DFT results

At the DFT-r2SCAN level, the (10-10) surface of Mg3Zn2CdO6 (P31m) (10.0 Å film) shows a surface energy of 1.29 J/m2.
At the DFT (LDA) level, a (110)-oriented surface of cubic GeIrMn₂ (F-43m) (t_film = 6.2 Å) (remark: doubtful: it includes the strain energy of another functional's geometry) shows a surface energy of 2.37 J/m2.
According to DFT-PBEsol, a (11-20)-oriented surface of trigonal MgO₂Zn (P3m1) (t_film = 9.8 Å) has a surface energy of 1.23 J/m2.
According to DFT-PBE, a (110)-oriented surface of tetragonal BiHfPd (I4mm) (t_film = 9.6 Å) has a surface energy of 0.96 J/m2.
At the PET-OMat-S (machine-learned potential) level, the (010) surface of Ni2SiGe (Pmc21) (11.5 Å film) shows a surface energy of 1.79 J/m2.
At the EAM (force field) level, a (001)-oriented surface of orthorhombic Mo₂Ti (Fmmm) (t_film = 13.1 Å) shows a surface energy of 2.29 J/m2.
At the DFT-PBEsol level, a (110)-oriented surface of tetragonal InN₂Sc (P4/mmm) (t_film = 6.8 Å) shows a surface energy of 1.07 J/m2.
According to EAM (force field), a (11-20)-oriented surface of trigonal AgCu₂ (P-3m1) (t_film = 5.4 Å) has a surface energy of 1.36 J/m2.
At the DFT-PBE level, the (11-20) surface of LiBC (P63/mmc) (6.9 Å film) shows a surface energy of 2.76 J/m2.
According to SevenNet-0+D3(BJ) (machine-learned potential), the (110) surface of orthorhombic tridymite (SiO2) (C2221) (13.2 Å film) has a surface energy of 1.85 J/m2. Measurements on SiO2 (amorphous) find a mean surface energy of 0.26 J/m² (296 K, total surface energy, anhydrous, heat of solution).
At the rSCAN level, a (001)-oriented surface of FeSi-type RuSi (t_film = 4.7 Å) (remark: doubtful: it includes the strain energy of another functional's geometry) shows a surface energy of 2.13 J/m2.
According to DFT-PBE, the (110) surface of RuRhAl2 (P4/mmm) (10.6 Å film) has a surface energy of 2.14 J/m2.
At the RPBE level, a (001)-oriented surface of orthorhombic NbO₈Sc₂Ta (Immm) (t_film = 6.8 Å) (remark: doubtful: it includes the strain energy of another functional's geometry) shows a surface energy of 0.09 J/m2.
According to DFT-PBE, a (11-20)-oriented surface of rhombohedral Li₂NbO₆Ta (R-3) (t_film = 10.3 Å) (remark: doubtful: it includes the strain energy of another functional's geometry) has a surface energy of 0.92 J/m2.
According to PET-OMat-S+D3(BJ) (machine-learned potential), the (110) surface of zinc-blende GaP (F-43m) (5.8 Å film) has a surface energy of 1.06 J/m2. Measurements on it find a surface energy of 0.94 J/m² ((110) face, fracture energy, fracture experiments).
According to PET-MAD-S 1.6 (machine-learned potential), a (11-20)-oriented surface of rhombohedral AlInN₂ (R3m) (t_film = 8.3 Å) has a surface energy of 1.58 J/m2.
At the PET-OMat-S (machine-learned potential) level, a (010)-oriented surface of orthorhombic MoNbW (Fmm2) (t_film = 6.8 Å) shows a surface energy of 2.77 J/m2.
At the DFT-PBE level, a (11-20)-oriented surface of trigonal Al₂As₃In (P3m1) (t_film = 6.2 Å) shows a surface energy of 0.62 J/m2.
At the revPBE level, a (11-20)-oriented surface of CuPt-type AsGa₂Sb (t_film = 6.2 Å) (remark: doubtful: it includes the strain energy of another functional's geometry) shows a surface energy of 0.41 J/m2.
At the RPBE level, the (111) surface of W (Im-3m) (15.6 Å film) (remark: doubtful: it includes the strain energy of another functional's geometry) shows a surface energy of 3.49 J/m2. Experiment gives W (bcc, Im-3m) a mean surface energy of 2.8 J/m².
At the DFT-PBE level, a (11-20)-oriented surface of rhombohedral AlGaIn₂Sb₄ (R3m) (t_film = 6.8 Å) shows a surface energy of 0.41 J/m2.
According to LAK, a (001)-oriented surface of tetragonal AgO (t_film = 11.5 Å) (remark: doubtful: it includes the strain energy of another functional's geometry) has a surface energy of 0.87 J/m2.
According to SevenNet-0 (machine-learned potential), the (11-20) surface of NiAs-type IrSn (P63/mmc) (8.1 Å film) has a surface energy of 1.26 J/m2.
At the DFT-PBEsol level, the (001) surface of Zr2TiN3 (Immm) (9.4 Å film) shows a surface energy of 2.86 J/m2.
According to DFT-PBEsol, a (100)-oriented surface of monoclinic CN₅Ti₆ (C2/m) (t_film = 4.5 Å) (remark: doubtful: it includes the strain energy of another functional's geometry) has a surface energy of 3.20 J/m2.
According to DFT (LDA), a (001)-oriented surface of monoclinic KSbSe₂ (P2/c) (t_film = 12.5 Å) (remark: doubtful: it includes the strain energy of another functional's geometry) has a surface energy of 0.23 J/m2.
According to DFT (LDA), a (110)-oriented surface of cubic Re₂TaTi (Fm-3m) (t_film = 6.7 Å) (remark: doubtful: it includes the strain energy of another functional's geometry) has a surface energy of 3.50 J/m2.
At the PET-OMat-S (machine-learned potential) level, a (010)-oriented surface of monoclinic Co₂FePt₃ (C2/m) (t_film = 5.7 Å) shows a surface energy of 2.21 J/m2.
According to r2SCAN+rVV10, a (001)-oriented surface of tetragonal LiO₂Ti (I4₁/amd) (t_film = 6.3 Å) (remark: doubtful: it includes the strain energy of another functional's geometry) has a surface energy of 1.20 J/m2.
According to DFT (LDA), a (0001)-oriented surface of rhombohedral Bi (t_film = 15.5 Å) (remark: doubtful: it includes the strain energy of another functional's geometry) has a surface energy of 0.32 J/m2. In the lab, Bi (phase not stated) shows a mean surface energy of 0.55 J/m² (523 K, approximate value).
According to BLYP, a (11-20)-oriented surface of rhombohedral C₂TaV (R-3m) (t_film = 7.7 Å) (remark: doubtful: it includes the strain energy of another functional's geometry) has a surface energy of 2.71 J/m2.
At the DFT (LDA) level, the (100) surface of ZrTiSi2 (P21/m) (15.4 Å film) (remark: doubtful: it includes the strain energy of another functional's geometry) shows a surface energy of 2.13 J/m2.